crystal	symmetry	functional	result
Cs2LiBiF6	Fm-3m	r2SCAN	mean Bader basin volume (Cs) 31.2 Å³; mean Bader basin volume (Li) 3.5 Å³; mean Bader basin volume (Bi) 16.7 Å³; mean Bader basin volume (F) 15.6 Å³
Mg4HfZn5	#123	r2SCAN	mean Bader basin volume (Mg) 6.3 Å³; mean Bader basin volume (Hf) 17.1 Å³; mean Bader basin volume (Zn) 26.1 Å³
Hf4C3S	P63/mmc	r2SCAN	mean Bader basin volume (Hf) 11.7 Å³; mean Bader basin volume (C) 14.1 Å³; mean Bader basin volume (S) 20.5 Å³
YbRh6P4	#174	r2SCAN	mean Bader basin volume (Yb) 13.7 Å³; mean Bader basin volume (Rh) 14.8 Å³; mean Bader basin volume (P) 13.5 Å³
BaLa2Se4	I-42d	r²SCAN+rVV10	mean Bader basin volume (Ba) 24.9 Å³; mean Bader basin volume (La) 22.1 Å³; mean Bader basin volume (Se) 32.3 Å³
TaNb2Mo	F-43m	r2SCAN	mean Bader basin volume (Ta) 17.5 Å³; mean Bader basin volume (Nb) 16.3 Å³; mean Bader basin volume (Mo) 19.1 Å³
C16H13BrO2S	P-1	r²SCAN+rVV10	mean Bader basin volume (C) 10.3 Å³; mean Bader basin volume (H) 6.5 Å³; mean Bader basin volume (O) 16.0 Å³; mean Bader basin volume (S) 16.2 Å³; mean Bader basin volume (Br) 33.8 Å³
Sr2NiCu3Ge4	#115	r2SCAN	mean Bader basin volume (Sr) 17.7 Å³; mean Bader basin volume (Ni) 15.6 Å³; mean Bader basin volume (Cu) 15.9 Å³; mean Bader basin volume (Ge) 20.8 Å³
Pd2ZrAl	P63/mmc	r2SCAN	mean Bader basin volume (Pd) 22.8 Å³; mean Bader basin volume (Zr) 14.1 Å³; mean Bader basin volume (Al) 8.6 Å³
La5Ge3S	P63/mcm	r2SCAN	mean Bader basin volume (La) 24.6 Å³; mean Bader basin volume (Ge) 36.3 Å³; mean Bader basin volume (S) 24.5 Å³
WFePt6	#12	r2SCAN	mean Bader basin volume (W) 12.4 Å³; mean Bader basin volume (Fe) 9.9 Å³; mean Bader basin volume (Pt) 16.3 Å³
Cs4La3NpS8	R-3m	r²SCAN+rVV10	mean Bader basin volume (Cs) 37.4 Å³; mean Bader basin volume (La) 21.6 Å³; mean Bader basin volume (Np) 21.9 Å³; mean Bader basin volume (S) 34.1 Å³
C18H11BF5NO	P-1	r²SCAN+rVV10	mean Bader basin volume (C) 9.9 Å³; mean Bader basin volume (H) 6.2 Å³; mean Bader basin volume (B) 1.2 Å³; mean Bader basin volume (O) 14.8 Å³; mean Bader basin volume (N) 12.2 Å³; mean Bader basin volume (F) 15.2 Å³
CuAu2	#139	r2SCAN	mean Bader basin volume (Cu) 10.9 Å³; mean Bader basin volume (Au) 17.9 Å³
Ag2CuPdF6	#14	r²SCAN+U	mean Bader basin volume (Ag) 18.4 Å³; mean Bader basin volume (Cu) 8.7 Å³; mean Bader basin volume (Pd) 14.0 Å³; mean Bader basin volume (F) 12.1 Å³
CoNi6Sn	#187	r2SCAN	mean Bader basin volume (Co) 11.1 Å³; mean Bader basin volume (Ni) 11.3 Å³; mean Bader basin volume (Sn) 14.2 Å³
Fe3Pd4Cu	I4/mmm	r2SCAN	mean Bader basin volume (Fe) 11.0 Å³; mean Bader basin volume (Pd) 16.2 Å³; mean Bader basin volume (Cu) 11.3 Å³
Sr3Cu2Au4	#12	r2SCAN	mean Bader basin volume (Sr) 19.1 Å³; mean Bader basin volume (Cu) 19.9 Å³; mean Bader basin volume (Au) 30.5 Å³
Ta3Nb2Ir	Cmmm	r2SCAN	mean Bader basin volume (Ta) 16.3 Å³; mean Bader basin volume (Nb) 16.1 Å³; mean Bader basin volume (Ir) 22.1 Å³
In4Cl3F	Pmn21	r²SCAN+rVV10	mean Bader basin volume (In) 27.3 Å³; mean Bader basin volume (Cl) 29.8 Å³; mean Bader basin volume (F) 14.2 Å³
KLaHgBr6	#163	r²SCAN+rVV10	mean Bader basin volume (K) 22.2 Å³; mean Bader basin volume (La) 21.8 Å³; mean Bader basin volume (Hg) 21.1 Å³; mean Bader basin volume (Br) 42.2 Å³
RbMnSb	#129	r²SCAN+rVV10	mean Bader basin volume (Rb) 30.5 Å³; mean Bader basin volume (Mn) 17.1 Å³; mean Bader basin volume (Sb) 45.5 Å³
Pd4Au7	P-1	r2SCAN	mean Bader basin volume (Pd) 15.2 Å³; mean Bader basin volume (Au) 17.2 Å³
MgAlTiS4	#74	r2SCAN	mean Bader basin volume (Mg) 6.4 Å³; mean Bader basin volume (Al) 4.8 Å³; mean Bader basin volume (Ti) 9.9 Å³; mean Bader basin volume (S) 28.9 Å³